Simulation summary

Within r²SCAN, chalcopyrite LiInS2 (I-42d) is found to have a minimum site-exchange energy of two unlike atoms of 1.27 eV.
Ba2Mg5Pb3 (P-4m2) (elements: metals) was studied in r²SCAN, where its minimum site-exchange energy of two unlike atoms equals 0.15 eV.
Within HSE, Li5P3Ti (C2/c) is found to have a minimum site-exchange energy of two unlike atoms of 0.23 eV.
CdCu2Pr2 (C2/m) was studied in r²SCAN, where its minimum site-exchange energy of two unlike atoms equals 1.02 eV.
NbSn (P213) was studied in r²SCAN, where its minimum site-exchange energy of two unlike atoms equals 2.17 eV.
Within r²SCAN, MgNZr6 (P-1) is found to have a minimum site-exchange energy of two unlike atoms of 0.42 eV.
Nb5Bi (C2/m) (elements: metals) was studied in r²SCAN, where its minimum site-exchange energy of two unlike atoms equals -0.39 eV.
Within r²SCAN, Al2CoFe4 (R3m) (elements: metals) is found to have a minimum site-exchange energy of two unlike atoms of -0.22 eV.
AgLa (Pnma) was studied in r²SCAN, where its minimum site-exchange energy of two unlike atoms equals 1.61 eV.
Ag3NbSe4 (P-43m) was studied in r²SCAN, where its minimum site-exchange energy of two unlike atoms equals 2.85 eV.
Within r²SCAN, Y7Cu2Te2 (Imm2) is found to have a minimum site-exchange energy of two unlike atoms of 1.27 eV.
Within r2SCAN+rVV10, Sc3InO (Pm-3m) is found to have a minimum site-exchange energy of two unlike atoms of 3.91 eV.
Ag4CdSi2S7 (Cc) was studied in r²SCAN, where its minimum site-exchange energy of two unlike atoms equals 0.01 eV.
Within r²SCAN, BaN2Zr (P4/nmm) is found to have a minimum site-exchange energy of two unlike atoms of 3.01 eV.
Within r²SCAN, Mn4RuSi3 (P-31m) is found to have a minimum site-exchange energy of two unlike atoms of -0.03 eV.
Within r²SCAN, BMn6Si2 (P-62m) is found to have a minimum site-exchange energy of two unlike atoms of 1.32 eV.